First-principles data

| Formula | System | Method | Remark | C_Q (e²qQ/h) of ⁶⁷Zn [MHz] |
|---|---|---|---|---|
| a-InGaZnO4 (cooling rate 270 K/ps) | Zn atom (bonded to 4 O; 4.00 Å from the defect) at interstitial H (charge -1; as a hydroxyl; nearest metals Ga at 2.2 Å, Ga at 2.3 Å, Ga at 2.6 Å, Zn at 2.7 Å and Ga at 2.8 Å) | HSE06 on r²SCAN geometries | such values missed their lab check; a learned potential made the glass; metals trap two of the electrons, and in HSE06 such forms are almost never as stable as charge +1; includes a lasting rearrangement of the glass | 37.6 |